DFT results

| Crystal | Symmetry | Case | Method | Remark | Result |
|---|---|---|---|---|---|
| Zr₆AuSn | Pm3̄ | - | PBEsol | - | D(E) averaged from about 0.2 eV below to about 0.2 eV above E_F 0.541 states/eV per atom; G_Hill 64.71 GPa; Young's modulus (Voigt–Reuss–Hill average) 164.7 GPa; stiffness matrix element C11 235.9 GPa; stiffness matrix element C12 62.95 GPa; stiffness matrix element C44 53.21 GPa |
| Mg₄YSc₃Ir₂ | Amm2 | (010) plane strained biaxially by -2.25% | AM05 | - | D(E) averaged from about 0.2 eV below to about 0.2 eV above E_F 0.539 states/eV per atom; E_strained − E_unstrained 5.671 meV atom⁻¹; half-trace of the in-plane stress tensor (compression negative) -1.966 GPa |
| VAu | Pmma | - | PBEsol | - | D(E) averaged from about 0.2 eV below to about 0.2 eV above E_F 1.048 states/eV per atom; average band velocity magnitude at E_F 2.550 10⁵ m/s; G_Hill 63.32 GPa; Young's modulus (Voigt–Reuss–Hill average) 172.1 GPa; free-carrier plasma energy averaged over all directions 4.057 eV; bulk resistivity × MFP, directional mean 9.483 10⁻¹⁶ Ω m² |
| Y₃GaN | Pm3̄m | - | vdW-DF2 | - | D(E) averaged from about 0.2 eV below to about 0.2 eV above E_F 0.427 states/eV per atom |
| TiCoSi | P6̄2m | - | HISS | doubtful: the average over energy may be far from the value at the Fermi level itself, and can even change the other way | D(E) averaged from about 0.2 eV below to about 0.2 eV above E_F 0.347 states/eV per atom |
| Ti₂VMoN₂ | Imm2 | uniaxial ε_[001] = -3%, ε_⊥ = 0 | r2SCAN+rVV10 | - | D(E) averaged from about 0.2 eV below to about 0.2 eV above E_F 0.636 states/eV per atom; E_strained − E_unstrained 9.110 meV atom⁻¹; σ (uniaxial, tension positive) -8.340 GPa |
| W₂SiP | P4mm | - | HSE06 | - | D(E) averaged from about 0.2 eV below to about 0.2 eV above E_F 0.234 states/eV per atom; average band velocity magnitude at E_F 7.179 10⁵ m/s; G_Hill 192.7 GPa; Young's modulus (Voigt–Reuss–Hill average) 464.6 GPa; stiffness matrix element C11 464.3 GPa; stiffness matrix element C12 179.6 GPa |
| Zr2BTe | R-3m | - | LDA | - | D(E) averaged from about 0.2 eV below to about 0.2 eV above E_F 0.456 states/eV per atom; average band velocity magnitude at E_F 4.812 10⁵ m/s |
| MnNi₇ | Fm3̄m | under biaxial strain of -2.25% in the (001) plane, other dimensions fixed | TM | - | D(E) averaged from about 0.2 eV below to about 0.2 eV above E_F 1.016 states/eV per atom; spin polarization near E_F -59.16 %; largest atomic spin magnetic moment 3.237 Bohr magnetons |
| Hf₃S₄Te₂ | C2/m | - | HSE06+D3(BJ) | - | D(E) averaged from about 0.2 eV below to about 0.2 eV above E_F 0.074 states/eV per atom |
| Zr3AgZn2 | P4/mmm | -0.8% biaxial strain in the (001) plane | HSE06 | - | D(E) averaged from about 0.2 eV below to about 0.2 eV above E_F 0.469 states/eV per atom; E_strained − E_unstrained 0.545 meV atom⁻¹; half-trace of the in-plane stress tensor (compression negative) -0.749 GPa |
| TaV₂C | Cmcm | - | LDA | - | D(E) averaged from about 0.2 eV below to about 0.2 eV above E_F 0.456 states/eV per atom |
| BaAg₂Sn₃ | P6/mmm | - | HSE06 | - | D(E) averaged from about 0.2 eV below to about 0.2 eV above E_F 0.301 states/eV per atom; G_Hill 20.12 GPa; Young's modulus (Voigt–Reuss–Hill average) 53.35 GPa; stiffness matrix element C11 87.01 GPa; stiffness matrix element C12 31.57 GPa; stiffness matrix element C13 29.90 GPa |
| Rh2PtCu2Al3 | Cmm2 | - | vdW-DF3-opt2 | - | D(E) averaged from about 0.2 eV below to about 0.2 eV above E_F 0.370 states/eV per atom |
| YLaAl₄ | F4̄3m | at the lattice parameters of YScAl₄ | WC | - | D(E) averaged from about 0.2 eV below to about 0.2 eV above E_F 0.648 states/eV per atom |
| Hf2Sn2O | P4/mmm | - | AM05 | - | D(E) averaged from about 0.2 eV below to about 0.2 eV above E_F 0.414 states/eV per atom |